RhF6/Zn(C2H5)2 process for Rh, RhF6(g) + 3 Zn(C2H5)2(g) → Rh(s) + 3 ZnF2(g) + 3 C2H4(g) + 3 C2H6(g)
functional: rev-vdW-DF2
remark: this method missed its lab check, putting depositions too far uphill
electronic contribution to the reaction energy: -8.06 eV
free energy of reaction, ΔG_r, at 200 °C and a partial pressure of 1 bar for each gas: -11.40 eV
free energy of reaction, ΔG_r, at 300 °C and a partial pressure of 1 bar for each gas: -12.05 eV
free energy of reaction, ΔG_r, at 400 °C and a partial pressure of 1 bar for each gas: -12.69 eV

zinc-blende SiGe (F-43m), B on Si's site next to a vacancy of Si, an ordered alloy, net spin 1 μB at charge 0 and 2 μB at charge -1
functional: HISS
remark: the spin is unsure; such values missed their lab check
relaxation energy in charge state 0, from the equilibrium geometry of charge state -1: 0.12 eV
Huang–Rhys factor in charge state 0, starting from the geometry of charge state -1: 8.3
accepting-mode phonon energy ħΩ for charge state 0, along the 0/-1 configuration coordinate: 15 meV
relaxation energy in charge state -1, from the equilibrium geometry of charge state 0: 0.12 eV
Huang–Rhys factor in charge state -1, starting from the geometry of charge state 0: 8.3
accepting-mode phonon energy ħΩ for charge state -1, along the 0/-1 configuration coordinate: 15 meV

V_O near the Al2SiO5/GaN(0001) interface, 4.0 Å into the amorphous Al2SiO5 from interface 1, the Ga face, (0001), of GaN against Al2SiO5, at a site bonded to 2 Al + 1 Si, Fermi level at the VBM of GaN, against O2 molecules
functional: DFT-r2SCAN
remark: one site in one model; a nearby site is lower; a lower state of another sort isn't counted; includes a wider rearrangement of the stack; a lower structure may be missing; not checked against measurements
defect formation energy in charge state +2: 1.86 eV

a 5-atom Mn cluster on bare C54-TiSi2(001), unreacted with the surface
functional: DFT-PBEsol
remark: the same calculation in r2SCAN+rVV10 missed its lab check; rests on an intact structure that is metastable against reacting with the surface; the thin slab distorts; the surface is metastable, as it has a lower form
energy difference between heaped or upright and flat-lying structures (former minus latter): 0.17 eV

β-Si3N4(0001) passivated by 6.0 NH2 and 6.0 NH per nm², etch step (*N)2(*NH)SiF + HCl(g) → (*N)(*NH)SiClF + *NH (HCl breaking the Si-N back bond (to *N)), 1.50 nm² supercell
functional: HSE06-D3(BJ)//r²SCAN+rVV10
remark: not checked against measurements; a proton is already shared or passed in the adsorbed state
reactant adsorption energy before reaction (negative means binding): -1.13 eV

MoO2(CH3)I* fragmentation step giving MoO2I* + CH3* on an Mo(111) slab
functional: harmonic transition-state theory on rev-vdW-DF2
remark: this method missed its lab check on barriers; a pose with a barely broken bond is lower
base-10 logarithm of the per-site reverse rate constant in s⁻¹ at 300 °C and unit coverages: 9.9

ordered Hf0.5Zr0.5O2 (Pc), defect pair of a substitutional La impurity at the Hf site and a substitutional C impurity at the O site, ordered alloy, lowest-energy configuration for each charge state
functional: DFT-HSE06
remark: not checked against measurements
Ω_rel for q = +1 with E_F at the valence-band maximum: 17.2 Å3
trace of the relaxation volume tensor for q = +1, E_F at the CBM: 18.9 Å3
slope of defect formation energy vs. (001) biaxial tensile strain, charge state +1, Fermi level at VBM: -419 meV/%
rate of change of formation energy with axial tensile strain, stress applied along [100] only, charge +1, electron chemical potential at the valence band maximum: -253 meV/%

otherwise Cl-covered Ge(001)-2×1, reaction Si3H8(g) → SiH(SiH3)2* + H* (dissociative adsorption) at the two atoms of one dimer (bare Ge and bare Ge), 2.56 nm² cell
functional: r²SCAN+rVV10
d(Si–Ge) at the TS (bond formed): 2.93 Å
d(H–Ge) at the TS (bond formed): 1.65 Å
TS bond length of the Si–H bond that is cleaved: 1.84 Å
lower bound on the magnitude of the imaginary frequency at the transition state: 127 cm^-1

reaction Ru(CH2CHCHCH2)(PhEt)(g) + 4 CH3CH2OH(g) → Ru(s) + 4 CH3CHO(g) + 6 C2H4(g), PhEt: ethylbenzene
functional: rev-vdW-DF2
remark: this method missed its lab check, putting depositions too far uphill
electronic contribution to the reaction energy: 4.57 eV
free energy of reaction, ΔG_r, at 200 °C and a partial pressure of 1 bar for each gas: -0.24 eV
free energy of reaction, ΔG_r, at 300 °C and a partial pressure of 1 bar for each gas: -1.10 eV
free energy of reaction, ΔG_r, at 400 °C and a partial pressure of 1 bar for each gas: -1.96 eV

non-crystalline In–Ga–Zn oxide with [In]:[Ga]:[Zn] = 10:1:1, O atom (bonded to 2 In and 1 Zn; 3.60 Å from the defect) at an O vacancy holding one H (charge +1; as H on metal; the missing O was bonded to 2 In and 1 Ga; nearest metals In at 1.8 Å, In at 2.2 Å, Ga at 2.8 Å, In at 3.2 Å and In at 3.6 Å)
functional: DFT-r2SCAN
remark: such values missed their lab check; a learned potential made the glass
NQCC C_Q for ¹⁷O: 4.25 MHz
electric-field-gradient (EFG) asymmetry η: 0.14

O vacancy near the monoclinic-HfO2(001)/amorphous-SiO2 interface, distance to interface 2 = 0.8 Å, in m-HfO2
functional: DFT-r2SCAN
remark: one site in one model; a metastable level in HSE06; the defect moves or rebonds away from this site; the same calculation in HSE06 missed its lab check
trap energy above the monoclinic HfO2 valence band, +2/+1 transition: 3.73 eV
trap energy above the monoclinic HfO2 valence band, +1/0 transition: 3.57 eV

indium gallium zinc oxide (P2/m), defect pair of a Ga vacancy defect and a substitutional Si impurity at the Ga site, cation-ordered cell, M = 1 μB at charge +1, M = 0 μB at charge 0
functional: DFT-r2SCAN
remark: one charge is never the lowest (negative U); the spin is unsure; this method missed its lab check
trap level E_t − E_v (0/+): 0.59 eV
trap depth E_c − E_t (0/+): 1.20 eV